First-principles data

- gaseous Rh(NH2NH)(C2H4)2: ωB97X-D3(BJ) electric dipole moment 2.97 D
- polar orthorhombic ZrO2 whose cation sites are 6.25% Gd and 3.12% Ce, with 1.56% of the O sites vacant to compensate, stress-free, one quasi-random Zr29Gd2CeO63 cell, lowest unconstrained path found for polarization reversal in 32 formula units: DFT-PBEsol (remark: not checked against measurements) energy barrier to polarisation reversal, ΔEb 26.3 meV per formula unit
- the aqueous cleavage of the Si-Ge bond of Si(GeH3)F2-GeH3 (a cluster model of SiGe) by F⁻, 3 further explicit waters, etchant at 1 mol/L, associative path: r2SCAN-D4/SMD//B3LYP-D4 (remark: this method missed its lab check; ωB97M-V's barriers for Ge and SiGe are far above those from measured etch rates) effective activation Gibbs energy at 25 °C (maximum rise above the lowest preceding minimum, reactants included) 43.4 kJ mol⁻¹, log10(k_Eyring/s⁻¹) per bond at 25 °C with 1 mol/L etchant 5.2
- bare Ru(0001), reaction [C6H15O3Si]* + Ru(EtCp)2 → EtCp* + [C6H15O3Si]Ru(EtCp)* (Ru(EtCp)2 = bis(ethylcyclopentadienyl)ruthenium) at a full inhibitor layer of trimethoxy(propyl)silane (bound by Si(nPr)(OMe)3 → SiC6H15O3* + ½ H2; 1.9 per nm²), 1.57 nm² cell: r2SCAN+rVV10 transition-state Bader charge of the reacting O atom -1.37 e
- zinc-blende InAs in F-43m, Ga on In's site, neutral: hybrid DFT (HSE06) radial distance R of the 4 nearest As atoms from Ga 2.51 Å, stretching force constant between gallium and each of its 4 nearest arsenic atoms 4.5 eV/Å²
- Se vacancy with added O near the interface of amorphous HfO2 on monolayer WSe2, 1.6 Å into the monolayer WSe2 from interface 1: TASK (remark: one site in one model; one charge is only metastable; the same calculation in HSE06 missed its lab check) ε(0/-2) − E_VBM (monolayer WSe2) 1.99 eV
- amorphous indium gallium zinc oxide with an atomic ratio of In:Ga:Zn = 3:1:2, In atom (bonded to 6 O at 2.03 to 2.52 Å), defect-free, quenched sample 3: DFT (r2SCAN) (remark: such values missed their lab check, which had only other elements; a learned potential made the glass) C_Q(¹¹⁵In) -220 MHz, electric field gradient asymmetry parameter 0.50
- amorphous MoO3 with an OH density of 4.1 nm⁻², as a model of native Mo oxide, reaction Ru(chd)(CO)3 → Ru(chd)(CO)2* + CO (Ru(chd)(CO)3 = tricarbonyl(1,3-cyclohexadiene)ruthenium), 1.46 nm² cell: optB88-vdW//r2SCAN+rVV10 (remark: r2SCAN+rVV10 missed its lab check on barriers; from a constrained structure, not a true saddle; one patch of a glass that a learned potential made) ΔE‡ relative to the separated reactants -0.28 eV
- F_O in low-density a-InGaZnO4 (4.75 g/cm³), at an O site originally bonded to Ga at 1.82 Å, In at 2.07 Å, In at 2.17 Å: hybrid DFT (HSE06) (remark: a learned potential made the glass; not checked against measurements; one site in one model) reaction energy ΔE for V_O (charge 0) + ½F2 → filled site (charge +1) with EF at the conduction band minimum (negative if favourable) -3.81 eV, reaction energy ΔE for V_O (charge +2) + ½F2 → filled site (charge +1) with EF at the conduction band minimum (negative if favourable) -5.78 eV
- amorphous indium gallium zinc oxide with an atomic ratio of In:Ga:Zn = 10:1:1, In atom (with a share of the trapped electrons; neighbours O at 2.16, 2.17, 2.18, 2.23 and 2.33 Å; nearest metal In at 3.15 Å; 2.03 Å from the defect) at an O vacancy (charge 0; the missing O was bonded to 3 In; nearest metals In at 1.9 Å, In at 2.0 Å, In at 2.3 Å, In at 3.5 Å and In at 3.8 Å): HSE06 on r2SCAN geometries (remark: such values missed their lab check, which had only other elements; a learned potential made the glass; it may ionize in a larger cell) C_Q(¹¹⁵In) 71 MHz, electric field gradient asymmetry parameter 0.70
- clean Ge(100)-p(2×2) with buckled dimers, surface Ge atom (bonded to 3 Ge, and to C of the adsorbate; 0.4 Å below the adsorbate-free surface's top heavy atom) beside reacted AlMe2Cl (split into CH3AlCl (on Ge) and CH3 (on Ge)), coverage 0.78 per nm²: PBEsol ΔSCF on r2SCAN+rVV10 geometries (remark: its lab check passed, but had no case like this; a 3p hole stands in for the 3d one; other products may be lower) Ge 3d5/2 BE (vs. E_vac of the adsorbate-free surface, one-point calibration to experiment) 33.84 eV, XPS chemical shift of Ge 3d5/2 from the substrate component 0.02 eV
- amorphous Si36O75H6 cell representing SiO2 with one OH per six silicon atoms, reaction Si-OH + HCl → Si-Cl + H2O of one molecule with one Si-OH bond, at one 1.62 Å bond picked as typical, with the attacked Si bonded to 4 O, and the leaving O to 1 H and 1 Si at an angle of 115° to the bond: r2SCAN+rVV10 (remark: the glass is a bond-switching model; rough, as the saddle's unstable mode wasn't resolved; leaves out any barrier to the bond's final parting) ΔE_ZPE at the TS (vs. free gas + empty glass) 0.13 eV
- Si in #227, Mg interstitial at the 30° Shockley partial dislocation, Burgers vector 1/6⟨112⟩, line along ⟨110⟩, glide plane (111), core structure: glide set, with its core atoms paired along the line, one defect per 15.4 Å of line: DFT (r2SCAN) (remark: this method missed its lab check) defect–dislocation binding energy at EF = EV + 0.14 eV, positive for attraction 0.98 eV, defect–dislocation binding energy at EF = EV + 0.73 eV, positive for attraction 1.36 eV
- clean AlN(11-20), reaction In(CH3)3(g) → In(CH3)2* + CH3* (dissociative adsorption; In(CH3)2 goes to the N atom and CH3 to the Al atom) at two bonded surface atoms (bare Al and bare N), 1.07 nm² cell: r2SCAN+rVV10 (remark: the saddle covers only part of the step) ΔE_ZPE of the intrinsic activation barrier (adsorbed state → TS) -0.04 eV, zero-point correction to ETS, with the separated reactants as the zero of energy 0.04 eV
- amorphous In-Ga-Zn oxide (In:Ga:Zn = 1:1:4), O atom (bonded to 1 Ga and 3 Zn at 1.85 to 2.10 Å) (the higher in coupling of 2 such), defect-free, quenched sample 1: HSE06 on r2SCAN geometries (remark: such values missed their lab check; a learned potential made the glass) ¹⁷O quadrupole coupling C_Q (eQV_zz/h) 2.42 MHz
- GaN (wurtzite), Sr content 8.33% and Zr content 8.33% of cation sites, stress-free, one quasi-random Ga40Sr4Zr4N48 cell, lowest unconstrained path found for polarization reversal in 48 formula units: HSE06 on r2SCAN+rVV10 geometries computed band gap (at the transition state) 2.71 eV